Task: estimate the OFR2 result for Sr2PdCu3Sn4 (P-4m2).
Answer: average DOS within approximately ±0.4 eV of the Fermi level 0.438 states/eV per atom

Task: estimate the BEEF-vdW result for W2CoNi4Cu (P4/mmm).
Answer: average DOS within approximately ±0.4 eV of the Fermi level 1.585 states/eV per atom

Q: What does mBEEF give for a neutral Ti-on-Ta antisite defect (Ti_Ta) in Ti2TaNbC3 (R3m) (28-atom cell)?
A: The average DOS within approximately ±0.4 eV of the Fermi level is 0.532 states/eV per atom.

Q: What does LDA give for Ca2Pt2SiGe (P21)?
A: The average DOS within approximately ±0.4 eV of the Fermi level is 0.296 states/eV per atom.

Task: estimate the HSE result for a neutral Cu vacancy in Hf4CuZn (P4/mcc) (24-atom cell).
Answer: average DOS within approximately ±0.4 eV of the Fermi level 0.767 states/eV per atom

Q: What does HSE give for Y3Au2Ag3 (P31m)?
A: The average DOS within approximately ±0.4 eV of the Fermi level is 0.511 states/eV per atom.

Task: estimate the BEEF-vdW result for TiAu4 (I4/m) (remark: doubtful: the average over energy may be far from the value at the Fermi level itself, and can even change the other way).
Answer: average DOS within approximately ±0.4 eV of the Fermi level 0.798 states/eV per atom

Task: estimate the LDA result for Ni4AuGa3 (P4/mmm).
Answer: average DOS within approximately ±0.4 eV of the Fermi level 0.493 states/eV per atom

Task: estimate the v2-sregTM result for a Se atom occupying a S lattice site (Se_S) in NbS (P-6m2) (12.5% Se) (remark: doubtful: the cells may differ in a second way, such as a distortion that only some of them made, so their differences needn't come from the stated change).
Answer: average DOS within approximately ±0.4 eV of the Fermi level 0.606 states/eV per atom

Q: What does TPSS give for MoWPt2 (C2/m)?
A: The average DOS within approximately ±0.4 eV of the Fermi level is 0.643 states/eV per atom.

Q: What does HSE give for S substituting for N (site 3 of 6) in In7N6As (P1) (1 in 12)?
A: The average DOS within approximately ±0.4 eV of the Fermi level is 0.062 states/eV per atom.

Task: estimate the GGA-PBEsol result for the neutral Cu vacancy (V_Cu) in AuCuIn4 (P4/mmm) (24-atom cell).
Answer: average DOS within approximately ±0.4 eV of the Fermi level 0.349 states/eV per atom

Q: What does GGA-PBEsol give for Sb substituting for W (11-fold site) in WAl4 (Cm) (1 in 6)?
A: The average DOS within approximately ±0.4 eV of the Fermi level is 0.288 states/eV per atom.

Q: What does GGA-PBEsol give for PdPt3Ge2 (Pmc21)?
A: The average DOS within approximately ±0.4 eV of the Fermi level is 0.199 states/eV per atom, the polycrystalline shear modulus in the Voigt-Reuss-Hill approximation is 31.81 GPa, the VRH Young's modulus is 90.53 GPa, the VRH Poisson's ratio is 0.423, the longitudinal wave speed cL in a polycrystal is 3.967 km/s and the polycrystalline transverse sound velocity is 1.448 km/s.

Q: What does optPBE-vdW give for a Sc atom occupying a Ti lattice site (Sc_Ti) (site 1 of 3) in Ti5Rh4Pd (P4/mmm) (1 in 20)?
A: The average DOS within approximately ±0.4 eV of the Fermi level is 1.179 states/eV per atom.

Q: What does GGA-PBEsol give for Ta3Ni2 (I4/mmm)?
A: The average DOS within approximately ±0.4 eV of the Fermi level is 0.799 states/eV per atom.

Task: estimate the r²SCAN+rVV10 result for a neutral Ge-on-Ni antisite defect (Ge_Ni) (4-fold site) in La2Ni3GaGe4 (P-4m2) (30-atom cell).
Answer: average DOS within approximately ±0.4 eV of the Fermi level 0.338 states/eV per atom

Q: What does r²SCAN give for Si3C (P-1)?
A: The average DOS within approximately ±0.4 eV of the Fermi level is 0.190 states/eV per atom.

Q: What does LDA give for a Zr atom occupying a Hf lattice site (Zr_Hf) in Hf2Ta2AlC3 (P63/mmc) (25% Zr)?
A: The average DOS within approximately ±0.4 eV of the Fermi level is 0.250 states/eV per atom.

Task: estimate the HSE result for a neutral Se-on-Pd antisite (next to 4 Se and 2 Te) in Pd2TeSe3 (Pc) (24-atom cell).
Answer: average DOS within approximately ±0.4 eV of the Fermi level 0.415 states/eV per atom

Task: estimate the GGA-PBEsol result for Y substituting for Sb in rhombohedral Sb (R-3m) (3.12% Y).
Answer: average DOS within approximately ±0.4 eV of the Fermi level 0.275 states/eV per atom

Q: What does GGA-PBEsol give for a Li atom occupying a Cu lattice site (Li_Cu) in YScAgCu (P4mm) (1 in 8)?
A: The average DOS within approximately ±0.4 eV of the Fermi level is 0.870 states/eV per atom.

Task: estimate the LDA result for WMoRu6 (P-3m1).
Answer: average DOS within approximately ±0.4 eV of the Fermi level 0.979 states/eV per atom

Q: What does GGA-PBEsol give for K substituting for Y in ThSi2-type YSi2 (I41/amd) (10% K)?
A: The average DOS within approximately ±0.4 eV of the Fermi level is 0.416 states/eV per atom.